Simulation summary

Formula; Space group; Case; Functional; Remark; Result; expt.
hexagonal WSi2; P6_222; -; HSE06; -; calculated band gap 0.45 eV; WSi2 (hexagonal, P6222): band gap = 0.4 eV (film, from temperature dependence of resistivity, resistivity versus temperature)
tetragonal intermetallic Mg3Zr2Ru; P4/mmm; -; PET-OMat-S (machine-learned potential); -; "shear modulus (Hill average) 18.33 GPa; Young's modulus (Hill average) 50.41 GPa; elastic constant C11 132.4 GPa; elastic constant C12 52.75 GPa; elastic constant C13 47.58 GPa; elastic constant C33 73.96 GPa"; -
CsNaHgSe2; I-4m2; -; mBJ; -; hole mass (harmonic mean over directions) 0.698 m_e; -
cubic CsKRbIrH6; F-43m; -; r2SCAN; -; calculated smallest direct gap 3.510 eV; -
TiSnS4; P3m1; -3% biaxial strain in the (0001) plane; r2SCAN+D3(BJ); -; "lattice constant a 3.438 Å; lattice constant c 11.94 Å; density 4.005 g/cm³; mean distance to the nearest neighbour 2.467 Å; shortest distance from S to its first shell of neighbours 2.422 Å; longest distance from S to its first shell of neighbours 2.511 Å"; -
trigonal Mg3Cd3Se2Te4; P3m1; -1% isotropic strain within the (0001) plane; PBEsol; without LO-TO splitting; highest zone-center phonon frequency 302 cm⁻¹; -
SiGe7; Pmm2; -; PBEsol; -; "lowest optical phonon at the zone centre (negative if imaginary) 71.23 cm⁻¹; mean lattice thermal conductivity at 300 K 36.22 W/(m K); mean lattice thermal conductivity at 300 K with a single isotope of each element 40.13 W/(m K)"; -
orthorhombic intermetallic ZrPt2; Immm; -; HSE06; -; "density of states within about 0.2 eV of the Fermi level 0.408 states/eV per atom; mean Fermi velocity 4.874 10⁵ m/s; shear modulus (Hill average) 57.98 GPa; Young's modulus (Hill average) 158.5 GPa; Poisson's ratio (Hill average) 0.367"; -